Simulation summary

crystal; space group; method; volume [Å³ per atom]
orthorhombic Hf₂CSi; Pmc2₁, orthorhombic; MACE-MPA-0 (machine-learned potential); 14.2